Task: estimate the DFT-PBEsol result for orthorhombic MgPb₂SSe₂ (space group Imm2) (-0.75% uniaxial strain parallel to [100]) (remark: doubtful).
Answer: average high-frequency dielectric constant 13.70 and isotropically averaged refractive index n(λ → ∞) 3.701

Task: estimate the GW (G0W0 from PBE) result for half-Heusler ZrPdGe (space group F-43m).
Answer: calculated smallest direct gap 1.796 eV

Task: estimate the PET-OMat-S (machine-learned potential) result for MnP-type PdSi (space group Pnma) (under biaxial strain of -3.6% in the (100) plane, other dimensions fixed) (remark: without LO-TO splitting).
Answer: highest phonon wavenumber at q = 0 (without LO–TO splitting) 410 cm-1

Q: What does DFT-HSE06 give for hexagonal titanium cobalt germanide (TiCoGe) (space group P-62m) (under biaxial strain of +3.6% in the (0001) plane)?
A: The calculated band gap Eg is 0.0 eV.